Computed values

Within r2SCAN+rVV10, NiPSe3 (C2/m) (+1.2% biaxial strain in the (001) plane) (remark: not the ground state) is found to have a distance from selenium to the furthest atom in its first coordination sphere of 2.218 Å and a strain perpendicular to the (001) plane of -0.521 %. Within r2SCAN meta-GGA, RuPSe (P2_1/c) (under 6 GPa) is found to have a distance from selenium to the furthest atom in its first coordination sphere of 2.420 Å and a volume strain ε_V of -3.328 %.